| formula | symmetry | system | method | remark | result |
|---|---|---|---|---|---|
| hydroxylated (-111) face of monoclinic-phase HfO2 with singly coordinated OH at 2.3 nm⁻² and bridging OH at 2.3 nm⁻² | - | band of the Hf-O stretch of OH bonded to Hf (mixed with the torsion of OH bonded to Hf; one mode per cell) at the reacting site before the step OH* + MeSO3H → O3SMe* + H2O, lateral cell size 1.3 nm² | DFT-PBEsol | not checked against measurements; rough, from few k-points | IR intensity per cell summed over both in-plane directions 26 km/mol |
| diamond cubic Si | Fd-3m | Bi on Si's site next to interstitial N, net spin 0 μB at charge +2 and 1 μB at charge +1 | DD-r²SCAN | - | configuration coordinate displacement ΔQ for the +2/+1 transition 2.08 amu^½ Å; max. atomic displacement, +2/+1 0.17 Å |
| La on W's site in amorphous W50Si20N30 | - | mean over sites | DFT-r2SCAN | not checked against measurements; a learned potential made the glass; the glass settled further at some sites; some hops differ from the host atom's; sites were chosen for an easy hop of the host's atom | binding energy to a neighboring W vacancy (positive = attractive) 2.01 eV |
| tetragonal (P42/nmc) ZrO2 with Nd on 6.25% of the cation sites and compensating vacancies on 1.56% of the O sites | - | clamped to the polar phase's (001) plane at -2% biaxial strain, in its own lowest orientation, one quasi-random Zr30Nd2O63 cell | DFT-r2SCAN | the same calculation in r2SCAN+rVV10 missed its lab check | one third of the trace of the static dielectric tensor at fixed strain 44.1; total (electronic + ionic) out-of-plane dielectric constant at fixed strain, with the fourfold axis normal to the film 21.5; lowest principal static κ at fixed strain 21.5; intermediate principal component of the static permittivity tensor (clamped) 51.0; largest principal static εr at constant strain 59.8 |
| amorphous HfO2 film on amorphous InGaZnO4 | - | O vacancy with added H (charge +3; 2.7 Å into the amorphous HfO2 from the interface; nearest its centre are H at 0.0 Å, O at 1.0 Å and O at 1.5 Å) in a stack | PBEsol on HSE06 geometries | atoms' shifts narrowly missed their lab check; one small model of the interface; includes a wider rearrangement of the stack; atoms move off their sites; the passivant doesn't stay bonded at the defect | initial-state O 1s BE shift due to the defect for the atom with the lower of 2 distinct values 3.3 Å from its center -0.07 eV; initial-state O 1s core-level shift (CLS) in binding energy due to the defect for a single atom at 3.3 Å from its centre (higher in value of 2 inequivalent sites there) 0.30 eV; defect-induced initial-state ΔEB(O 1s) for one atom at a distance of 3.4 Å from the defect center 0.47 eV |
| iodine-doped cubic ZnS (space group F-43m), 3.12% S-site substitution, 8.0×10²⁰ cm⁻³ | - | neutral dopants on a regular lattice, r2SCAN cell of the dopant-free crystal, SOC off | TASK on r²SCAN geometries | the same calculation in HSE06 missed its lab check | calculated doping-induced change in the separation of the host-like conduction and valence band edges -0.105 eV |
| palladium at the Σ7 (321)[-111] symmetric tilt grain boundary in fcc copper | - | Γ = 1/0.96 atoms/nm² | DFT-PBEsol | the same calculation in r2SCAN missed its lab check | solute segregation energy to the lowest-energy site from a substitutional site in bulk Cu (negative if bound) -0.30 eV |
| zinc-blende ZnS(110), with one H2S for each top Zn, a third of them split into SH and H | - | band of the S-H stretch of weakly hydrogen-bonded SH2 bonded to Zn (the 2nd highest in wavenumber of 3 such; one mode per cell) at the reacting site before the step S-H* + SiMe3(NMe2) → S-SiMe3* + HNMe2, 1.2 nm² cell | DFT-PBEsol | - | average length of the stretching bonds 1.391 Å |
| a single Mo adatom on monolayer WSe2 under 1.5% of biaxial tension | - | - | DFT-PBEsol | the same calculation in r2SCAN+rVV10 missed its lab check on barriers; a closer site of lower spin may have been missed | lowest hopping diffusion barrier 0.223 eV |
| 4H-SiC(11-20), clean before adsorbing 18.6 Cl nm⁻² | - | lateral cell area of 1.07 nm² | r²SCAN+rVV10 | a rebuilt layer, which a real surface needn't reach; from a provisional projection | ICOHP_avg,before of retained Si–C back bonds for surface Si that ends up bonded to 1 added Cl -7.50 eV; ICOHP_avg,after of retained Si–C back bonds for surface Si coordinated by 1 added Cl -7.44 eV |
| Ca/1H-WS2 free-standing monolayer with two adjacent top-face S monovacancies (one Ca atom) | - | - | HSE06+rVV10 on r²SCAN+rVV10 geometries | not checked against measurements | energy barrier for penetration through the sheet from above, measured from the landing site 7.21 eV; through-sheet diffusion barrier from below, starting at the landing site 7.49 eV |
| α-quartz silica | - | N_O-N_O associate, lowest-energy configuration for each charge state | DFT-r2SCAN | the supercell may bias an open shell's anisotropy; depends on the cell's size; not checked against measurements | change in formation energy per unit tensile biaxial strain in the (001) plane for charge state +1 with the Fermi level at the valence band maximum 141 meV/%; rate of change of the formation energy with uniaxial-stress tensile strain along [100], q = +1, Fermi energy at the valence band edge, lowest value over orientations -4 meV/%; max ∂E_form/∂ε for [100] uniaxial stress, tension positive, maximum taken over orientations, charge state q = +1, εF = VBM 136 meV/% |
| Ga3AlP4 | P-43m, No. 215 | W_i, chemically ordered alloy | r²SCAN with HSE06 band edges | a lower state may be missing; spin-orbit coupling matters here, and is left out; less sure for a partly filled d or f shell; a charge may not be stable; an unsure finite-size correction | (3+/2+) charge transition level above the VBM 0.04 eV; (3+/2+) charge transition level below the CBM 2.25 eV |
| a shorted capacitor of polar (Pca21) ZrO2 (111) between Au(111) electrodes | - | 6 cation planes thick, fcc Au strained to fit the film, abrupt single-domain model, polarization counted from cubic fluorite | r²SCAN+rVV10 | not checked against measurements | minimum principal strain of the electrode matched to the film (tensile positive) -6.8 %; highest eigenvalue of the in-plane strain tensor of the electrode matched to the film (tension positive) -4.3 % |
| atomic H adsorbed on Ir(111) precovered with 2.5 Me-amd per nm² | - | 1.61 nm² cell, Me-amd: N,N'-dimethylacetamidinate | RPBE//rev-vdW-DF2 | the same calculation in rev-vdW-DF2 missed its lab check on clean surfaces | ΔEf (vs. H2(g)) -0.29 eV |
| amorphous gallium zinc oxide with an atomic Ga:Zn ratio of 5:1 | - | Ga atom (neighbours O at 1.86, 1.93 and 1.99 Å; nearest metal Ga at 2.94 Å; 3.07 Å from the defect) with the most spin in its sphere at an O vacancy holding one H (charge 0; as H on metal; the missing O was bonded to 2 Ga and 1 Zn; nearest metals Ga at 1.6 Å, Zn at 2.1 Å, Ga at 2.8 Å, Ga at 3.1 Å and Ga at 3.2 Å) | LAK on r²SCAN geometries | not checked against measurements; a learned potential made the glass; the isotropic part lacks core polarization; this form is never the stable one in HSE06 | A_iso(⁶⁹Ga) 4101 MHz; principal value of A(⁶⁹Ga) with the smallest magnitude 4035 MHz; ⁶⁹Ga HFC tensor principal value of intermediate magnitude 4037 MHz; largest-magnitude ⁶⁹Ga A-tensor principal component 4231 MHz |